Computed values

Mo2VNbB4 in Amm2, No. 38
functional: r2SCAN
volume per atom: 10.3 A^3/atom